Simulation summary

At the DFT-PBE level, a freestanding sheet of InAsSTe₂ shows a density of states within about 0.2 eV of the Fermi energy of 0.124 states/eV per atom.

According to DFT-r2SCAN, RhHgPb4 (I422) (+0.75% uniaxial strain along [100]) has a density of states within about 0.2 eV of the Fermi energy of 0.555 states/eV per atom, a strain energy per atom of 0.166 meV atom⁻¹ and an axial stress under uniaxial loading (tensile positive) of 0.303 GPa.

At the DFT (LDA) level, monoclinic Al₂In₄B₂Sb₃As₅ (Pm) shows an E_form of 0.0 eV atom⁻¹.

At the WC level, hexagonal AlCoTi₄N₂ (P6̄m2) shows a density of states within about 0.2 eV of the Fermi energy of 0.741 states/eV per atom.

At the DFT-PBE level, rocksalt gallium arsenide shows a bulk modulus B of 73 GPa. As measured, GaAs (F-43m) has a bulk modulus of 74.8 GPa (single crystal, 300 K, from single-crystal elastic constants).

At the AM05 level, trigonal ZrSiCSn (P3m1) (remark: doubtful: it includes the strain energy of another functional's geometry) shows an E_form of 0.5 eV atom⁻¹.

According to vdW-DF-cx, orthorhombic NiPtCo (Imm2) (+1.5% uniaxial strain along [100]) has a net spin moment of 0.9 μB per atom.

At the PBE+D3(BJ) level, hexagonal palladium disulfide (P6₃/mmc) shows an E_form of 0.0 eV atom⁻¹. In the lab, PdS2 (Pbca) shows a formation enthalpy of -81.2 kJ/mol, or -0.281 eV/atom (298 K).

At the DFT-PBE level, cubic Na₃SbO₃ (I4̄3m) (at 3 GPa) shows an atomic volume of 15 A^3/atom.

According to HSE06@PBE, Ta3NbO10 (Amm2) (-1.2% biaxial strain in the (001) plane) has a calculated band-gap energy of 4.8 eV.

At the DFT-PBE level, tetragonal Ta₃TiO₈ (P4/mmm) (remark: doubtful) shows a density of states within about 0.4 eV of the Fermi energy of 0.668 states/eV per atom, a spin polarisation near the Fermi level of 30.06 % and a highest spin magnetic moment among all atomic sites of 0.880 Bohr magnetons.

At the PET-MAD-S 1.6 (machine-learned potential) level, rhombohedral GaAl₄N₅ (R3m) shows an atomic volume of 11 A^3/atom.